Fe3Ge (Pm-3m, No. 221) by mBEEF -> net magnetization 1.9 μ_B/atom; vs measured: saturation moment per atom 1.65 μB (cubic L1_2 (ε1), 0 K)
Sc3CoN (Pm-3m, No. 221) by WC -> net magnetization 0.1 μ_B/atom
Rh2Pt5Ni (I4/mmm, No. 139) by PBEsol -> net magnetization 0.2 μ_B/atom
InFe2Mn (Fm-3m, No. 225) by HSE06 -> net magnetization 0.4 μ_B/atom
Au3Cr (Pm-3m, No. 221) by HSE06 (remark: not the ground state) -> net magnetization 0.0 μ_B/atom
CoLu2MgO6 (R-3, No. 148) by MS-B86bl -> net magnetization 0.1 μ_B/atom
PtIrMnV (Pmmm, No. 47) by PBEsol+SOC (remark: doubtful) -> net magnetization 0.3 μ_B/atom
ScCeSi (I4/mmm, No. 139), (001) biaxial strain, ε = -2% by r²SCAN+SOC -> net magnetization 0.7 μ_B/atom